[r2SCAN meta-GGA] Ti3Ru2Fe in P4/mmm, at 3 GPa: theoretical band gap = 0.00 eV
[r2SCAN meta-GGA] Cd1 Li2 Te2 in P21/m, at 1 gigapascals: theoretical band gap = 1.03 eV